First-principles data

tetragonal ZnNaCsGeP₄ (space group I-4, tetragonal) by r2SCAN+rVV10 -> formation enthalpy -0.37 eV/atom
monoclinic Al₂BeCuLiS₅ (space group P2₁, monoclinic) by DFT (r2SCAN) -> formation enthalpy -1.20 eV/atom
Ir3ZnGa2 (space group P-3m1) by revTPSS -> formation enthalpy -0.44 eV/atom
Zn2W3O8 (space group P63mc) by DFT (r2SCAN) -> formation enthalpy -1.99 eV/atom